C-doped BP (F-43m, 3.12% of B sites substituted, 1.3×10²¹ cm⁻³), without spin-orbit coupling, periodic arrangement of neutral dopant atoms, undoped bulk r2SCAN cell dimensions by DFT-r2SCAN (remark: not checked against measurements) => unfolded spectral weight at the Fermi level 64 %, C-projected weight of the band at EF 7.4 %, contribution of the replaced host atom to the band at the Fermi surface before doping 1.2 %
GaF3(01-12) with one added GaF3 unit, reaction Ga* + 3 F* + 3 HI(g) → GaI3(g) + 3 HF(g) at the added Ga atom (originally bonded to 6 F), 2.01 nm² cell by RPBE//r2SCAN+rVV10 (remark: r2SCAN+rVV10 missed its lab check on which materials etch) => energy change of the overall reaction per etched atom -0.74 eV
SiH2I adsorbed on Ni/Si-terminated NiSi(111) precovered with 2.6 PF3 per nm², 1.16 nm² cell by optB88-vdW//rev-vdW-DF2 (remark: the same calculation in rev-vdW-DF2 missed its lab check on clean surfaces) => E_f [SiH₄(g)/HI(g)/H₂(g) reference] -1.75 eV, change in adsorption energy relative to the clean surface (positive = weaker binding) 0.13 eV
an O vacancy with added H near the interface of Al2O3 on Ga-terminated GaAs(001), 0.1 Å into the amorphous Al2O3 from interface 1, the upper cation-terminated (001) face of GaAs against Al2O3 by HISS (remark: one site in one model; includes a wider rearrangement of the stack; a lower structure may be missing; its depth differs with its charge; not checked against measurements) => H binding energy Eb (free-atom reference, EF at the GaAs VBM, positive = bound) 2.90 eV, binding energy relative to an isolated H atom with the Fermi level at midgap of GaAs (positive = bound) 2.09 eV